DFT results

DFT (r2SCAN) gives PdPtCuAl (space group F-43m) a mean Bader basin volume (Pd) of 17.3 Å³, a mean Bader basin volume (Pt) of 21.5 Å³, a mean Bader basin volume (Cu) of 10.4 Å³ and a mean Bader basin volume (Al) of 5.4 Å³. DFT (r2SCAN) predicts that NiIrPt2 (space group R3m) has a mean Bader basin volume (Ni) of 10.2 Å³, a mean Bader basin volume (Ir) of 15.1 Å³ and a mean Bader basin volume (Pt) of 15.5 Å³. DFT (r2SCAN) predicts that La2MgPd4P3 (space group P-4m2) has a mean Bader basin volume (La) of 20.9 Å³, a mean Bader basin volume (Mg) of 6.1 Å³, a mean Bader basin volume (Pd) of 19.8 Å³ and a mean Bader basin volume (P) of 19.2 Å³. DFT (r2SCAN) predicts that HfZrGa2 (space group I41md) has a mean Bader basin volume (Hf) of 16.7 Å³, a mean Bader basin volume (Zr) of 16.0 Å³ and a mean Bader basin volume (Ga) of 21.3 Å³. DFT (r2SCAN) gives Ta3AlN (space group Cmcm) a mean Bader basin volume (Ta) of 16.2 Å³, a mean Bader basin volume (Al) of 13.5 Å³ and a mean Bader basin volume (N) of 9.9 Å³. DFT (r2SCAN) predicts that IrPdZnGa (space group F-43m) has a mean Bader basin volume (Ir) of 19.1 Å³, a mean Bader basin volume (Pd) of 15.6 Å³, a mean Bader basin volume (Zn) of 10.1 Å³ and a mean Bader basin volume (Ga) of 10.8 Å³. DFT (r2SCAN) gives Ti4NbMn (space group C2/m) a mean Bader basin volume (Ti) of 12.9 Å³, a mean Bader basin volume (Nb) of 22.5 Å³ and a mean Bader basin volume (Mn) of 21.3 Å³. r²SCAN+rVV10 predicts that CuI3 (space group P-1) has a mean Bader basin volume (Cu) of 14.0 Å³ and a mean Bader basin volume (I) of 40.4 Å³. r²SCAN+rVV10 predicts that CH8AsN3O4 (space group P2_1/c) has a mean Bader basin volume (C) of 4.2 Å³, a mean Bader basin volume (H) of 2.5 Å³, a mean Bader basin volume (As) of 8.0 Å³, a mean Bader basin volume (O) of 17.6 Å³ and a mean Bader basin volume (N) of 16.8 Å³. DFT (r2SCAN) predicts that TiW6Cr (space group P4/mmm) has a mean Bader basin volume (Ti) of 9.2 Å³, a mean Bader basin volume (W) of 17.0 Å³ and a mean Bader basin volume (Cr) of 11.1 Å³. DFT (r2SCAN) predicts that AcRhSiN (space group P4/nmm) has a mean Bader basin volume (Ac) of 23.1 Å³, a mean Bader basin volume (Rh) of 19.4 Å³, a mean Bader basin volume (Si) of 9.6 Å³ and a mean Bader basin volume (N) of 17.3 Å³. DFT (r2SCAN) predicts that LiAg4F5 (space group I4) has a mean Bader basin volume (Li) of 3.0 Å³, a mean Bader basin volume (Ag) of 16.0 Å³ and a mean Bader basin volume (F) of 12.1 Å³. DFT (r2SCAN) predicts that YMgPd4 (space group F-43m) has a mean Bader basin volume (Y) of 15.4 Å³, a mean Bader basin volume (Mg) of 7.3 Å³ and a mean Bader basin volume (Pd) of 20.9 Å³. DFT (r2SCAN) gives Ba2Cu2In (space group C2/c) a mean Bader basin volume (Ba) of 29.2 Å³, a mean Bader basin volume (Cu) of 23.9 Å³ and a mean Bader basin volume (In) of 35.3 Å³. DFT (r2SCAN) predicts that Zr6RhGa2 (space group P-62m) has a mean Bader basin volume (Zr) of 18.1 Å³, a mean Bader basin volume (Rh) of 25.0 Å³ and a mean Bader basin volume (Ga) of 24.6 Å³. DFT (r2SCAN) gives SrZn3Al2 (space group Cmcm) a mean Bader basin volume (Sr) of 20.1 Å³, a mean Bader basin volume (Zn) of 22.7 Å³ and a mean Bader basin volume (Al) of 14.5 Å³.